Computed values

formula & case & method & remark & result \\
\hline
SiF₃I* → SiF₂I* + F* on the Si-terminated Mo₅Si₃(110) surface & - & rev-vdW-DF2 & not checked against measurements & ΔE_rxn (species adsorbed separately) -0.62 eV \\
bare Ta(110) & reaction NMe2* + H* → HNMe2 (ligand's removal by adsorbed hydrogen; following HNMe2 → NMe2* + H*), 1.23 nm² cell & r²SCAN+rVV10 & not checked against measurements & reaction energy to the separated products 2.71 eV; energy change of reaction up to the adsorbed products 1.27 eV; desorption energy of the gaseous product 1.43 eV \\
Al(CH₃CH(CH₂)CH₃)2* + RuCl₂(CO)₃* → Al(CH₃CH(CH₂)CH₃)2Cl* + RuCl(CO)₃* on the Al/Ru-terminated RuAl(110) surface & - & r²SCAN+rVV10//rev-vdW-DF2 & this method puts whole depositions too far uphill; the slab's lower magnetic state isn't used & ΔE_rxn (species adsorbed separately) -1.00 eV \\
hydrogen-passivated Si(100)-2×1 surface with one hydrogen atom on each dimer atom & etch step (*Si)2(*SiH)SiH → the surface without it + SiH2(g) (SiH2 leaving, with its neighbour's H), 1.18 nm² surface cell & r²SCAN+rVV10 & this method missed its lab check on desorption; for the first to leave a perfect terrace & reaction energy to separated products 6.85 eV \\